Calculated properties

clean Ru(0001) surface, reaction Ru(cymene)(chd) → C16H21Ru* + H* (by C-H scission; Ru(cymene)(chd) = (1,3-cyclohexadiene)(p-cymene)ruthenium) at a full inhibitor layer of acetic acid (bound by AcOH → C2H3O2* + ½ H2; 7.6 per nm²), less one molecule per cell,, lateral cell area: 1.57 nm² / r2SCAN+rVV10 / C–H distance of the forming or breaking bond in the activated complex 1.67 Å / H–Ru distance of the forming or breaking bond in the activated complex 1.60 Å / C–Ru distance of the forming or breaking bond in the activated complex 2.97 Å
bare W(110), reaction HfCp(NMe2)3 → C11H22HfN3* + H* (by C-H scission; HfCp(NMe2)3 = (cyclopentadienyl)tris(dimethylamido)hafnium) at a full inhibitor layer of 1,2,4-triazole (bound by triazole → C2H3N3*; 2.7 per nm²), 1.48 nm² cell / r2SCAN+rVV10 / C–H distance of the forming or breaking bond in the activated complex 1.82 Å / H–W distance of the forming or breaking bond in the activated complex 1.98 Å / C–W distance of the forming or breaking bond in the activated complex 3.31 Å